When ZrBr2 [R-3m] (temperature: 300) is calculated with Boltzmann equation in r2SCAN+rVV10, the mean lattice thermal conductivity at 300 K by the Boltzmann equation in r2SCAN is 14.83 W/(m K), the lattice thermal conductivity in its worst direction at 300 K by the Boltzmann equation in r2SCAN is 1.27 W/(m K), the ratio of the best direction's lattice thermal conductivity to the worst's at 300 K by the Boltzmann equation in r2SCAN is 16.98, the mean width of the phonons, as a share of their frequency, at 300 K by the Boltzmann equation in r2SCAN is 0.51 % and the share of the lattice thermal conductivity that is tunnelling between modes at 300 K by the Boltzmann equation in r2SCAN is 0.24 %.